Computed values

PET-MAD-S 1.6 (machine-learned potential) predicts that TaNbN2 (space group Imm2) has a G_VRH of 215.4 GPa, a modulus of elasticity (Hill average) of 512.1 GPa, a Poisson's ratio (Voigt–Reuss–Hill average) of 0.189, a longitudinal sound velocity v_l (polycrystalline) of 6.960 km s⁻¹, a transverse elastic wave velocity in the polycrystal of 4.312 km s⁻¹ and a Θ_D (elastic) of 640.0 K.
PET-MAD-S 1.6 (machine-learned potential) predicts that TiMoW2Ge8 (space group Pm) has a G_VRH of 100.8 GPa, a modulus of elasticity (Hill average) of 246.6 GPa, a highest phonon frequency at q = 0 for the cell used in the calculation of 327.2 cm^-1, an alloy formation enthalpy from the Pm parent compounds TiMo₃Ge₈ and TiW₃Ge₈ of -1.498 meV/atom, a Poisson's ratio (Voigt–Reuss–Hill average) of 0.223 and a longitudinal sound velocity v_l (polycrystalline) of 5.438 km s⁻¹.
SevenNet-l3i5 (machine-learned potential) predicts that monoclinic ordered Sn₀.₅Ge₂.₅N₄ (space group Pm) has a G_VRH of 60.89 GPa, a modulus of elasticity (Hill average) of 159.7 GPa, a highest phonon frequency at q = 0 for the cell used in the calculation of 870.3 cm^-1 and an alloy formation enthalpy from the P63/m parent compounds Sn₃N₄ and Ge₃N₄ of 35.54 meV/atom.
PBE+D3(BJ) gives monoclinic SeS₅ (space group C2) a G_VRH of 9.58 GPa, a modulus of elasticity (Hill average) of 24.14 GPa and a Poisson's ratio (Voigt–Reuss–Hill average) of 0.260.
PET-OMat-S (machine-learned potential) gives HfTaNbC3 (space group I4mm) a G_VRH of 178.4 GPa, a modulus of elasticity (Hill average) of 440.1 GPa, a c11 of 505.7 GPa, a c12 of 200.7 GPa, a c13 of 119.6 GPa and a c33 of 584.0 GPa.
GFN1-xTB (tight binding) predicts that trigonal SnGe₂Si₉ (space group P31m) has a G_VRH of 40.41 GPa, a modulus of elasticity (Hill average) of 104.2 GPa, a highest phonon frequency at q = 0 for the cell used in the calculation of 453.9 cm^-1, an alloy formation enthalpy from the P3m1 parent compounds SnSi₃ and GeSi₃ of -57.91 meV/atom, a Poisson's ratio (Voigt–Reuss–Hill average) of 0.289 and an empirically predicted hardness H_V of 6.103 GPa.
PET-OMat-S (machine-learned potential) gives monoclinic Ti₂CoCu (space group P2₁/m) a G_VRH of 54.02 GPa and a modulus of elasticity (Hill average) of 142.2 GPa.
PET-OMat-S (machine-learned potential) gives hexagonal ordered Mg₀.₅Zn₀.₅Se (space group P6₃mc) a G_VRH of 20.28 GPa, a modulus of elasticity (Hill average) of 53.47 GPa, a c11 of 77.66 GPa, a c12 of 37.64 GPa, a c13 of 30.40 GPa and a c33 of 88.99 GPa.
PBE+D3 gives cubic ordered Cd₀.₇₅Hg₀.₂₅Te (space group P-43m) a G_VRH of 12.27 GPa, a modulus of elasticity (Hill average) of 33.36 GPa, an alloy formation enthalpy from the F-43m parent compounds CdTe and HgTe of 3.546 meV/atom, a Poisson's ratio (Voigt–Reuss–Hill average) of 0.359, a longitudinal sound velocity v_l (polycrystalline) of 3.010 km s⁻¹ and a transverse elastic wave velocity in the polycrystal of 1.411 km s⁻¹.
MACE-MPA-0 (machine-learned potential) gives rhombohedral TaSiC₂ (space group R3m) a G_VRH of 54.62 GPa, a modulus of elasticity (Hill average) of 147.7 GPa, a c11 of 265.7 GPa, a c12 of 130.7 GPa, a c13 of 120.9 GPa and a c33 of 225.3 GPa.
PET-MAD-S 1.6+D3(BJ) (machine-learned potential) gives cubic Ba₆N₂BiAs (space group Fm-3m) a G_VRH of 28.08 GPa, a modulus of elasticity (Hill average) of 69.51 GPa, a highest phonon frequency at q = 0 for the cell used in the calculation of 353.4 cm^-1, a Poisson's ratio (Voigt–Reuss–Hill average) of 0.238, a longitudinal sound velocity v_l (polycrystalline) of 3.708 km s⁻¹ and a transverse elastic wave velocity in the polycrystal of 2.175 km s⁻¹.
GFN1-xTB (tight binding) gives trigonal In₃AlGa₂N₆ (space group P31m) a G_VRH of 36.53 GPa, a modulus of elasticity (Hill average) of 95.92 GPa and a highest phonon frequency at q = 0 for the cell used in the calculation of 493.9 cm^-1.
MACE-MPA-0 (machine-learned potential) gives orthorhombic Ba₂SrHf₂TiO₉ (space group Cmmm) a G_VRH of 97.52 GPa, a modulus of elasticity (Hill average) of 243.8 GPa, a highest phonon frequency at q = 0 for the cell used in the calculation of 770.5 cm^-1, a Poisson's ratio (Voigt–Reuss–Hill average) of 0.250, a longitudinal sound velocity v_l (polycrystalline) of 6.380 km s⁻¹ and a transverse elastic wave velocity in the polycrystal of 3.683 km s⁻¹.
EAM (force field) gives hexagonal NiAl₇ (space group P-6m2) (remark: doubtful: it relaxed to a cell whose proportions differ from the given one's by over 8%) a G_VRH of 29.89 GPa, a modulus of elasticity (Hill average) of 80.12 GPa, a c11 of 145.0 GPa, a c12 of 67.97 GPa, a c13 of 55.40 GPa and a c33 of 113.1 GPa.
PBEsol predicts that monoclinic In₃GaPAs₂Sb (space group Pm) (remark: doubtful) has a G_VRH of 28.63 GPa, a modulus of elasticity (Hill average) of 73.46 GPa, a Poisson's ratio (Voigt–Reuss–Hill average) of 0.283, an empirically predicted hardness H_V of 4.323 GPa, a longitudinal sound velocity v_l (polycrystalline) of 4.181 km s⁻¹ and a transverse elastic wave velocity in the polycrystal of 2.300 km s⁻¹.
PET-OMAD-S (machine-learned potential) gives Na4Ag4Se2TeS (space group I4mm) a G_VRH of 15.58 GPa, a modulus of elasticity (Hill average) of 40.99 GPa, a highest phonon frequency at q = 0 for the cell used in the calculation of 196.1 cm^-1 and an alloy formation enthalpy from the P4mm parent compounds Na₂Ag₂SeTe and Na₂Ag₂SeS of 7.042 meV/atom.
SevenNet-l3i5 (machine-learned potential) predicts that orthorhombic ordered Hf₀.₆Zr₀.₄C (space group Immm) has a G_VRH of 162.6 GPa and a modulus of elasticity (Hill average) of 395.3 GPa.
SevenNet-l3i5 (machine-learned potential) gives trigonal Sn₂Ge₇Si₃ (space group P3m1) a G_VRH of 26.18 GPa, a modulus of elasticity (Hill average) of 68.16 GPa, a c11 of 92.49 GPa, a c12 of 40.90 GPa, a c13 of 36.37 GPa and a c33 of 103.5 GPa.
PET-OMat-S (machine-learned potential) predicts that tetragonal MnFeCo (space group I4mm) has a G_VRH of 82.07 GPa, a modulus of elasticity (Hill average) of 198.5 GPa, a c11 of 190.1 GPa, a c12 of 84.38 GPa, a c13 of 74.97 GPa and a c33 of 176.4 GPa.
SevenNet-0 (machine-learned potential) gives orthorhombic HfZr₂MoB₈ (space group Pmmm) a G_VRH of 105.2 GPa, a modulus of elasticity (Hill average) of 278.2 GPa and a Poisson's ratio (Voigt–Reuss–Hill average) of 0.322.
MACE-MPA-0 (machine-learned potential) gives YSc2In2N5 (space group C2/m) a G_VRH of 100.9 GPa, a modulus of elasticity (Hill average) of 250.4 GPa, a Poisson's ratio (Voigt–Reuss–Hill average) of 0.240, a longitudinal sound velocity v_l (polycrystalline) of 6.873 km s⁻¹, a transverse elastic wave velocity in the polycrystal of 4.019 km s⁻¹ and a Θ_D (elastic) of 568.5 K.
PET-OMAD-S+D3(BJ) (machine-learned potential) gives rhombohedral Sb₂STe₂ (space group R3m) a G_VRH of 20.20 GPa, a modulus of elasticity (Hill average) of 53.40 GPa, a c11 of 76.54 GPa, a c12 of 31.71 GPa, a c13 of 42.52 GPa and a c33 of 62.02 GPa.
GFN1-xTB (tight binding) gives monoclinic ordered Sn₀.₁₂₅Ge₀.₁₂₅Si₀.₇₅ (space group Cm) a G_VRH of 39.48 GPa, a modulus of elasticity (Hill average) of 102.4 GPa, an alloy formation enthalpy from the C2/m parent compounds GeSi₃ and SnSi₃ of -34.69 meV/atom, a Poisson's ratio (Voigt–Reuss–Hill average) of 0.296, an empirically predicted hardness H_V of 5.961 GPa and a longitudinal sound velocity v_l (polycrystalline) of 6.510 km s⁻¹.
MACE-MPA-0 (machine-learned potential) gives monoclinic Mg₂GeSiN₄ (space group Pc) a G_VRH of 92.41 GPa and a modulus of elasticity (Hill average) of 231.5 GPa.
r2SCAN predicts that orthorhombic BaPbO₃ (space group Imma) has a G_VRH of 41.68 GPa, a modulus of elasticity (Hill average) of 111.8 GPa, a Poisson's ratio (Voigt–Reuss–Hill average) of 0.341, a longitudinal sound velocity v_l (polycrystalline) of 4.582 km s⁻¹, a transverse elastic wave velocity in the polycrystal of 2.251 km s⁻¹ and a Θ_D (elastic) of 299.6 K. Experiment gives BaPbO3 (phase not stated) a Debye temperature of 166 K (oxygen-deficient, n-type).
PET-OMat-S+D3(BJ) (machine-learned potential) gives Bi2Sb2Se3Te3 (space group Pm) a G_VRH of 17.88 GPa, a modulus of elasticity (Hill average) of 45.60 GPa and a Poisson's ratio (Voigt–Reuss–Hill average) of 0.275.
GFN1-xTB (tight binding) predicts that Ru2O3 (space group C2/c) has a G_VRH of 59.50 GPa and a modulus of elasticity (Hill average) of 158.3 GPa.
MACE-MPA-0+D3(BJ) (machine-learned potential) gives cubic BaCaZr₂O₆ (space group Fm-3m) a G_VRH of 87.33 GPa, a modulus of elasticity (Hill average) of 222.0 GPa, a highest phonon frequency at q = 0 for the cell used in the calculation of 818.0 cm^-1, a Poisson's ratio (Voigt–Reuss–Hill average) of 0.271, a longitudinal sound velocity v_l (polycrystalline) of 7.346 km s⁻¹ and a transverse elastic wave velocity in the polycrystal of 4.116 km s⁻¹.
SevenNet-l3i5 (machine-learned potential) predicts that In3P2As (space group I-4m2) has a G_VRH of 29.43 GPa, a modulus of elasticity (Hill average) of 74.90 GPa, a c11 of 96.18 GPa, a c12 of 27.44 GPa, a c13 of 39.50 GPa and a c33 of 88.50 GPa.
PBEsol predicts that cubic MgZnAl₄S₈ (space group F-43m) has a G_VRH of 40.07 GPa, a modulus of elasticity (Hill average) of 104.5 GPa, a highest phonon frequency at q = 0 for the cell used in the calculation of 435.6 cm^-1, an alloy formation enthalpy from the Fd-3m parent compounds ZnAl₂S₄ and MgAl₂S₄ of 2.915 meV/atom, a Poisson's ratio (Voigt–Reuss–Hill average) of 0.304 and a longitudinal sound velocity v_l (polycrystalline) of 6.931 km s⁻¹.
MACE-MPA-0 (machine-learned potential) gives hexagonal FePd (space group P-6m2) a G_VRH of 60.35 GPa, a modulus of elasticity (Hill average) of 161.5 GPa, a c11 of 254.2 GPa, a c12 of 140.2 GPa, a c13 of 99.06 GPa and a c33 of 310.7 GPa.
PET-OMAD-S (machine-learned potential) predicts that rhombohedral AlB₃P₂As₂ (space group R3m) has a G_VRH of 79.10 GPa, a modulus of elasticity (Hill average) of 193.8 GPa, a c11 of 223.8 GPa, a c12 of 58.78 GPa, a c13 of 52.68 GPa and a c33 of 287.3 GPa.